| Formula | Case | Method | Remark | Result |
|---|---|---|---|---|
| the reaction CH3CH2CH2C* → CH3CH2CHC* + H* on Ni/Si-terminated NiSi(111) | - | r²SCAN+rVV10//rev-vdW-DF2 | the same calculation in rev-vdW-DF2 missed its lab check | barrier height from the adsorbed reactant to the transition state 0.65 eV |
| SiHCH3(a) → CH3(a) + SiH(a) on the Si-terminated (111) surface of TiSi2 with the C54 structure | - | rev-vdW-DF2 | this method missed its lab check | barrier height from the adsorbed reactant to the transition state 1.33 eV |
| H2* → 2 H* on Br-precovered Mo(110) (3.6 Br/nm²) | lateral cell area: 1.12 nm² | r²SCAN+rVV10//rev-vdW-DF2 | the same calculation in rev-vdW-DF2 missed its lab check on clean surfaces' barriers | barrier height from the adsorbed reactant to the transition state 0.06 eV; Ea of the reverse step, with the products adsorbed apart as the reference 1.20 eV; ETS − E(gas-phase reactant) -0.38 eV; difference in gas-referenced transition-state energy between the covered and clean surfaces (covered − clean) 0.07 eV |
| *CHNC(CH3)NC → *CNC(CH3)NC + *H over Ru(0001) | - | RPBE//rev-vdW-DF2 | - | barrier height from the adsorbed reactant to the transition state 0.57 eV |